Computed values

Q: What does M06 give for Sr5MgS6 (C2/m)?
A: The theoretical minimum direct band gap is 4.866 eV.

Q: What does HSEsol+SOC give for InGaY4N6 (Cm)?
A: The theoretical minimum direct band gap is 1.999 eV.

Q: What does r2SCAN give for ScInGa2N4 (R-3m) (-1.2% isotropic strain within the (0001) plane)?
A: The theoretical minimum direct band gap is 2.348 eV.

Q: What does DD-PBE0 give for NaAlAsH (P6_3mc) (under uniaxial strain of -2% in the [11-20] direction)?
A: The theoretical minimum direct band gap is 3.542 eV.

Q: What does OFR2 give for La6AlInC2 (Fm-3m)?
A: The average volume per atom is 27.8 Å³ per atom.

Q: What does r2SCAN give for MgNb2O5 (Cmcm)?
A: The ρ is 4.847 g/cm3, the average nearest-neighbour interatomic distance is 1.965 Å, the lattice constant a is 3.730 Å, the b-axis length is 10.87 Å, the cell parameter along the c axis is 9.806 Å and the ⟨dNN⟩ (Nb site, 6-fold coordination) is 2.124 Å.

Q: What does PET-OMAD-S (machine-learned potential) give for Ba2HfTiRh2As4 (C222) (with the lattice vectors of Ba2HfTiRh2P4) (remark: without LO-TO splitting)?
A: The highest optical phonon frequency at Γ is 310 cm-1.

Q: What does LDA give for CaMg2Ag3 (P4/mmm)?
A: The density of states within about 0.2 eV of the Fermi energy is 0.393 states/eV per atom.

Q: What does MACE-MPA-0 (machine-learned potential) give for In4Al3PAs6 (R3m)?
A: The lowest optical phonon frequency at Γ (imaginary shown as negative) is 26.65 cm-1.

Task: estimate the PBEsol result for In3GaSeS3 (Pm) (under biaxial strain of -3% in the (001) plane, other dimensions fixed) (remark: doubtful: it relaxed to a cell whose proportions differ from the given one's by over 8%).
Answer: theoretical energy band gap 0.54 eV

Q: What does PBEsol give for GaAl2PBi2 (Imm2) (remark: without LO-TO splitting)?
A: The highest optical phonon frequency at Γ is 413 cm-1.

Q: What does r2SCAN give for MgInGaTe4 (I-4)?
A: The Debye temperature ΘD from the average sound velocity is 180.6 K.

Q: What does r2SCAN+D3(BJ) give for PS (C2/c) (at 1 gigapascals)?
A: The lowest optical phonon frequency at Γ (imaginary shown as negative) is 11.78 cm-1.

Task: estimate the HSE06+D3(BJ) result for Zr3S3Se2Te (Cm) (under biaxial strain of +1.5% in the (001) plane, other dimensions fixed).
Answer: theoretical minimum direct band gap 0.946 eV

Task: estimate the AM05 result for Zr2CoRh (P4/mmm).
Answer: magnetic moment per atom 0.00 Bohr magnetons per atom

Task: estimate the PET-OMAD-S (machine-learned potential) result for SnGe2STe2 (P3m1).
Answer: VRH shear modulus G 22.73 GPa, modulus of elasticity (Hill average) 57.36 GPa, elastic constant C11 80.10 GPa, elastic constant C12 22.19 GPa, elastic constant C13 30.24 GPa and elastic constant C33 45.25 GPa

Q: What does r2SCAN give for La2Hf2O5Se2 (I4/mmm)?
A: The electron effective mass m* is 0.61 mₑ.

Task: estimate the RS-DDH result for AcKSe2 (R-3m) (-3% biaxial strain in the (0001) plane).
Answer: theoretical minimum direct band gap 3.895 eV

Q: What does PBEsol give for antiperovskite Lu3AlC?
A: The ρ is 9.130 g/cm3, the average nearest-neighbour interatomic distance is 2.534 Å, the lattice constant a is 4.681 Å and the ⟨dNN⟩ (Lu site, 2-fold coordination) is 2.340 Å.

Q: What does SevenNet-0+D3(BJ) (machine-learned potential) give for Hf3ZrO8 (P2/m) (remark: without LO-TO splitting)?
A: The highest optical phonon frequency at Γ is 748 cm-1.

Task: estimate the PBEsol result for MgPb4S5 (R-3m).
Answer: formation energy -0.70 eV atom⁻¹

Q: What does GLLB-SC give for Mg2SnGeAs4 (I-4)?
A: The electron effective mass m* is 0.10 mₑ.

Q: What does MS-B86bl give for PrRuSi (P4/nmm)?
A: The density of states within about 0.2 eV of the Fermi energy is 0.748 states/eV per atom.

Q: What does MACE-MPA-0 (machine-learned potential) give for Y3Fe2Zn (P4/mmm) (remark: doubtful: it relaxed to a cell whose proportions differ from the given one's by over 8%)?
A: The B0 is 48 GPa.